Calculated properties

formula, symmetry, case, theory, remark, result, experimental value
Ga2CoIr2FeMn2, "P-4m2, no. 115", -, LDA (VWN), -, theoretical E_gap 0.00 eV, -
Cu2ScZrSi2, "Pmn21, no. 31", 2/2 superlattice, DFT (PBEsol), -, formation energy from the elements -0.72 eV atom⁻¹, -
BiHfSb, "P4/nmm, no. 129", 1/1 superlattice, r2SCAN meta-GGA, -, bulk modulus K 84 GPa, -
GaHgNi, "P42/mmc, no. 131", -, r2SCAN meta-GGA, -, optical reflectance for 589 nm light 44.36 %; index of refraction at 589 nm 3.202; extinction coefficient at 589 nm 2.315; index of refraction at 193 nm 0.963; extinction coefficient at 193 nm 1.908, -
TaTiSi4, P2/c, 2 + 2 superlattice, r2SCAN meta-GGA, -, ρ 6.654 g/cm³; nearest-neighbor distance averaged over all atoms 2.533 Å; unit-cell parameter a 4.785 Å; lattice parameter b 8.292 Å; unit-cell parameter c 4.917 Å; β (conventional cell) 119.2 degrees, -
FePdNi4, P-3m1, 2 + 2 superlattice, DFT-LDA, -, magnetization M 0.89 Bohr magnetons per atom, -
WC-type ruthenium monoboride, -, -, MACE-MPA-0 (machine-learned potential), -, mean atomic volume 10.2 Å^3/atom, -
W2HfVS8, Pma2, 2 + 2 superlattice, PBEsol+DMFT, -, highest long-lived on-site d-electron moment in the paramagnetic (PM) phase 0.315 μB; highest instantaneous on-site magnetic moment of the d electrons 1.810 μB; quasiparticle mass enhancement factor m*/mb 1.112, -
Sb2S2Te, -, "sheet, two layers, parallel, S over Sb", DFT-LDA, -, IP 6.07 eV, -
Ga2CuNi3Ti2, "P3m1, no. 156", -, r2SCAN-L, doubtful: it includes the strain energy of another functional's geometry, formation energy from the elements -0.43 eV atom⁻¹, -
Ti2Ru3Bi2, R3m, -, MACE-MPA-0 (machine-learned potential), -, bulk modulus K 175 GPa, -
Ni2Co2Fe, "P4/n, no. 85", 2/2 superlattice, MACE-MPA-0 (machine-learned potential), -, bulk modulus K 186 GPa, -
PdAu4, Immm, -, DFT (PBEsol), -, formation energy from the elements -0.06 eV atom⁻¹, -
ordered Hf0.5Zr0.5N, "P63/mmc, no. 194", -, PET-OMat-S (machine-learned potential), -, mean atomic volume 12.0 Å^3/atom, -
CuScSi, "P63/mmc, no. 194", -, r2SCAN meta-GGA, -, ρ 4.741 g/cm³; nearest-neighbor distance averaged over all atoms 2.515 Å; unit-cell parameter a 4.039 Å; unit-cell parameter c 6.772 Å; Sc–neighbour distance averaged over the 12 closest atoms 2.882 Å, "CuScSi (TiNiSi type, Pnma): density = 4.81 g/cm³ (X-ray density, X-ray diffraction)"
Ni2TiSi2, "I4/mmm, no. 139", -, DFT (PBEsol), -, mean atomic volume 12.6 Å^3/atom, -